Calculated properties

When Zn2PtO4 in Cmmm, #65 is calculated with MACE-MPA-0 (machine-learned potential), the Hill-averaged shear modulus G_H is 36.07 GPa, the Hill Young's modulus E_H is 97.89 GPa, the Poisson's ratio (Hill) is 0.357, the longitudinal sound speed in the polycrystalline material is 4.574 km s⁻¹, the v_t (polycrystal) is 2.157 km s⁻¹ and the elastic Debye temperature θ_D is 316.3 K.

When ZrNb3O6 in R-3, #148 is calculated with HSE, the atomic volume is 13.9 Å³ per atom.

When PbCd2Te3 in P3m1 is calculated with GGA-PBEsol, the formation energy per atom is -0.27 eV per atom.

As measured, FePd3 (Pm-3m) has an ordered moment of 3 μB (for Fe, atomically ordered, neutron diffraction). We ran LDA (VWN) on FePd3 in Pmmn, #59 (up-up-down-down antiferromagnetic order) and found that its maximum spin magnetic moment on a single atom is 3.179 μB and its relative energy ΔE (FM start = 0) is 85.12 meV per Fe atom.

We ran GGA-PBEsol on NbTi2Si2C5 in P3m1, #156 and found that its formation energy per atom is -0.01 eV per atom.

When Ca2PtAu in Amm2 (-1.2% uniaxial strain along [100]) is calculated with r²SCAN, the lattice parameter a is 4.423 angstrom, the b is 3.977 angstrom, the unit-cell edge length c is 10.84 angstrom, the crystallographic density D_x is 8.227 g/cc, the mean nearest-neighbor separation is 2.916 angstrom and the shortest Ca–X distance (X in the first shell) is 3.016 angstrom.

When ZnInPSe in R3m is calculated with r²SCAN, the calculated E_g^dir is 1.305 eV.

When In6AlAs2Bi5 in Cm, #8 is calculated with SevenNet-0 (machine-learned potential), the atomic volume is 35.8 Å³ per atom.

We ran DFT-LDA on Hf3Zr2RuN6 in P3m1 and found that its electronic density of states near the Fermi level (within about 0.4 eV) is 0.340 states/eV per atom.

When HfVMo2N2 in Amm2, #38 is calculated with r2SCAN+SOC, the electronic density of states near the Fermi level (within about 0.2 eV) is 0.652 states/eV per atom.

When CaSnCd2O4 in Aem2 is calculated with r²SCAN (remark: doubtful: it includes the strain energy of another functional's geometry), the formation energy per atom is -1.70 eV per atom.

We ran r²SCAN on BaSrMg5Cu5 in Pmmm and found that its atomic volume is 21.4 Å³ per atom.